{"compound": "wurtzite GaN co-doped with Zn (4.17% of cation sites) and Si (4.17% of cation sites)", "system": "unstressed, one Ga44Zn2Si2N48 SQS, +P to −P along the lowest unconstrained path located, 48 f.u. switched", "method": "r²SCAN+rVV10", "average volume per cation in the transition-state structure [Å^3]": 23.01, "axial ratio c/a at the transition state": 1.647, "calculated energy gap (at the transition state) [eV]": 2.06}
{"compound": "polar orthorhombic (space group No. 29) ZrO2 co-substituted with Y (3.12% of cation sites) and Sc (3.12% of cation sites) plus compensating O-site vacancies (1.56% of O sites)", "system": "unstressed, one Zr30YScO63 SQS, +P to −P along the lowest unconstrained path located, 32 f.u. switched", "method": "r²SCAN+rVV10", "average volume per cation in the transition-state structure [Å^3]": 34.05, "calculated energy gap (at the transition state) [eV]": 4.12}
{"compound": "polar o-ZrO2 co-doped with cation-site Sc (12.5%) and anion-site F (6.25%)", "system": "fully relaxed, one Zr28Sc4O60F4 SQS, uniform shift-across (SA) switching path through Pbcm, O passing through the cation planes", "method": "r²SCAN+rVV10", "average volume per cation in the transition-state structure [Å^3]": 33.19, "calculated energy gap (at the transition state) [eV]": 4.49}
{"compound": "wurtzite Al0.83Sc0.17N containing 12.5 at.% gadolinium relative to total cations", "system": "unstressed, one Al34Sc8Gd6N48 SQS, +P to −P along the lowest unconstrained path located, 48 f.u. switched", "method": "r²SCAN+rVV10", "remark": "4f levels left out", "average volume per cation in the transition-state structure [Å^3]": 24.14, "axial ratio c/a at the transition state": 1.574, "calculated energy gap (at the transition state) [eV]": 3.10}
{"compound": "Ti-substituted Pca2₁ Hf0.5Zr0.5O2, 6.25% of cation sites", "system": "(001) film under +1% biaxial strain, one quasirandom Hf15Zr15Ti2O64 supercell, lowest of the unconstrained polarization-reversal paths found, 32 f.u. reversed", "method": "r²SCAN+rVV10", "average volume per cation in the transition-state structure [Å^3]": 34.08, "calculated energy gap (at the transition state) [eV]": 3.43}
{"compound": "Sc-doped t-Hf0.5Zr0.5O2 (P42/nmc) with 6.25% cation substitution, 1.56% charge-compensating and 3.12% uncompensated O vacancies per O site", "system": "fully relaxed Hf15Zr15Sc2O61 supercell, one special quasi-random structure", "method": "r²SCAN+rVV10", "cell volume normalised by the number of cation sites [Å^3]": 33.07}
{"compound": "polar orthorhombic (Pca21) HfO2 with Y on 6.25% of the cation sites, compensating vacancies on 1.56% of the O sites and uncompensated vacancies on 1.56% of the O sites", "system": "stress-free, one quasi-random Hf30Y2O62 cell", "method": "r²SCAN+rVV10", "cell volume normalised by the number of cation sites [Å^3]": 33.38, "mean polar off-site displacement of the anion sublattice from fluorite [angstrom]": 0.275}
{"compound": "layered-hexagonal AlN with zero layer buckling imposed", "system": "pinned to the wurtzite polymorph's (0001) surface mesh, biaxial in-plane strain of +2%", "method": "r²SCAN+rVV10", "cell volume normalised by the number of cation sites [Å^3]": 18.62, "axial ratio": 1.356, "average in-plane normal stress, (σ1 + σ2)/2, tension positive [GPa]": -21.2}
{"compound": "rock salt Al0.83Sc0.17N with compensating vacancies on 4.17% of the cation sites and compensating vacancies on 4.17% of the N sites", "system": "fully relaxed Al38Sc8N46 supercell, one special quasi-random structure", "method": "r²SCAN+rVV10", "cell volume normalised by the number of cation sites [Å^3]": 17.69}
{"compound": "antiferroelectric orthorhombic (Pbca) ZrO2 doped with nitrogen at 6.25% of the anion sites and compensated by vacancies at 3.12% of the oxygen sites", "system": "variable-cell relaxation to zero stress, Zr32O58N4 supercell", "method": "r²SCAN+rVV10", "cell volume normalised by the number of cation sites [Å^3]": 33.82}
{"compound": "orthorhombic (oIII, Pca2_1) HfO2 with 1.56% of its oxygen sites left vacant without charge compensation", "system": "(111) film at 0% biaxial strain, Hf32O63 cell, uniform polarization reversal with the polar and spacer layers swapping roles", "method": "r²SCAN+rVV10", "remark": "another path to the same state is lower", "average volume per cation in the transition-state structure [Å^3]": 34.70, "calculated energy gap (at the transition state) [eV]": 2.12}
{"compound": "wurtzite GaN containing 41.7 at.% indium relative to total cations", "system": "stress-free, single Ga28In20N48 special quasirandom structure, collective polarization reversal through the hexagonal-BN-like intermediate", "method": "r²SCAN+rVV10", "average volume per cation in the transition-state structure [Å^3]": 25.31, "axial ratio c/a at the transition state": 1.390, "calculated energy gap (at the transition state) [eV]": 1.03}
{"compound": "wurtzite Al0.75Sc0.25N containing 16.7 at.% lanthanum relative to total cations", "system": "(0001) film, -2% biaxial strain, one Al28Sc12La8N48 SQS", "method": "r²SCAN+rVV10", "cell volume normalised by the number of cation sites [Å^3]": 25.00, "axial ratio": 1.612, "⟨u⟩": 0.3838, "average in-plane normal stress, (σ1 + σ2)/2, tension positive [GPa]": -4.8}
{"compound": "wurtzite AlN with Gd on 16.7% of the cation sites", "system": "(0001) film at 0% biaxial strain, one quasi-random Al40Gd8N48 cell, uniform polarization reversal through the layered hexagonal structure", "method": "r²SCAN+rVV10", "remark": "4f levels left out", "average volume per cation in the transition-state structure [Å^3]": 21.48, "axial ratio c/a at the transition state": 1.476, "calculated energy gap (at the transition state) [eV]": 2.47}
{"compound": "non-polar orthorhombic (Pbcn) HfO2 with Al on 6.25% of the cation sites and compensating vacancies on 1.56% of the O sites", "system": "clamped to the polar phase's (001) plane at -1% biaxial strain, in its own lowest orientation, one quasi-random Hf30Al2O63 cell", "method": "r²SCAN+rVV10", "cell volume normalised by the number of cation sites [Å^3]": 35.82, "average in-plane normal stress, (σ1 + σ2)/2, tension positive [GPa]": 1.8}
{"compound": "Hf0.5Zr0.5O2 (polar orthorhombic Pca2₁) doped with Cd on 6.25% of the cation sublattice and charge-balanced by vacancies on 3.12% of O sites", "system": "fully relaxed Hf15Zr15Cd2O62 supercell, one special quasi-random structure", "method": "r²SCAN+rVV10", "cell volume normalised by the number of cation sites [Å^3]": 33.74, "mean polar off-site displacement of the anion sublattice from fluorite [angstrom]": 0.272}